{"compound": "potassium sodium cerium iodide KNa2CeI6", "space_group": "R3, No. 146", "method": "r2SCAN+U shifted to the HSE06 gap", "energy at which direct absorption first reaches 1 per micrometre [eV]": 4.91, "calculated absorption edge offset above E_g [eV]": 0.60, "energy at which direct absorption first reaches 10 per micrometre [eV]": 5.82, "α_direct at λ = 589 nm [per μm]": 0.00, "ideal PCE at 0.5 μm absorber thickness (direct transitions only) [%]": 0.0}
{"compound": "C14H20O8", "space_group": "C2", "method": "r2SCAN+rVV10 shifted to the HSE06 gap", "energy at which direct absorption first reaches 1 per micrometre [eV]": 6.83, "calculated absorption edge offset above E_g [eV]": 0.46, "energy at which direct absorption first reaches 10 per micrometre [eV]": 7.89, "α_direct at λ = 589 nm [per μm]": 0.00, "ideal PCE at 0.5 μm absorber thickness (direct transitions only) [%]": 0.0}
{"compound": "K3UCl6", "space_group": "P21/c", "method": "r2SCAN+U shifted to the HSE06 gap", "energy at which direct absorption first reaches 1 per micrometre [eV]": 3.21, "calculated absorption edge offset above E_g [eV]": 0.07, "energy at which direct absorption first reaches 10 per micrometre [eV]": 3.35, "α_direct at λ = 589 nm [per μm]": 0.00, "ideal PCE at 0.5 μm absorber thickness (direct transitions only) [%]": 2.0}
{"compound": "Ba2AlSbS5", "space_group": "Pnma", "method": "r2SCAN+rVV10 shifted to the HSE06 gap", "energy at which direct absorption first reaches 1 per micrometre [eV]": 3.52, "calculated absorption edge offset above E_g [eV]": 0.22, "energy at which direct absorption first reaches 10 per micrometre [eV]": 3.68, "α_direct at λ = 589 nm [per μm]": 0.00, "ideal PCE at 0.5 μm absorber thickness (direct transitions only) [%]": 1.1}